First-principles data

As measured, NbSi2 (hexagonal, P6222) has a density of 5.69 g/cm³ (from X-rays). We ran r2SCAN on C11b NbSi2 and found that its mass density is 5.63 g cm⁻³, its energy relative to competing phases is 116 meV atom⁻¹, its crystal binding energy relative to isolated atoms is 5.68 eV/atom and its DOS at the Fermi level is 0.28 per eV per atom.